We ran our DFT code (r2SCAN) on tantalum-doped WS₂ with a dopant concentration of 10^20.7 cm⁻³, grown at 400 °C and anion share 0 (remark: an upper limit) and found that its common logarithm of the compensating charge per cubic centimetre is 12. We ran VASP (PBEsol) on SnS grown in a hydrogen ambient (10^−4 bar, 380 °C, anion share 1) with Na at a doping level of 10^19.4 cm⁻³ and given a post-growth anneal at 350 °C (remark: hydrogen from H2 or its compound with the anion, whichever gives it the lower chemical potential; an upper limit) and found that its common logarithm of the compensating charge per cubic centimetre is 12.